First-principles data

Task: estimate the DFT (PBEsol) result for PbMgCd₂Zn₂Se₆ (Cm, #8) (remark: doubtful: the cell and its end members may not have kept one structure).
Answer: mixing enthalpy with respect to Cm PbCd₃Zn₂Se₆ and Cm PbMg₃Zn₂Se₆ 0.433 meV/atom

Q: What does WC give for PbMg2CdZn2Se6 (Cm) (remark: doubtful: the cell and its end members may not have kept one structure)?
A: The mixing enthalpy with respect to Cm PbCd₃Zn₂Se₆ and Cm PbMg₃Zn₂Se₆ is 6.460 meV/atom.